{"formula": "delafossite CuGaO₂", "xc": "HSE06 with spin-orbit coupling", "HSE06 spin-splitting energy ΔE at the VBM [meV]": 0.000, "HSE06 Rashba coefficient α_R at the VBM [eV Å]": 0.00, "CBM spin splitting (HSE06) [meV]": 0.000, "α_R (CBM, HSE06) [eV Å]": 0.00, "ΔE_valley (VBM, HSE06) [meV]": 0.000}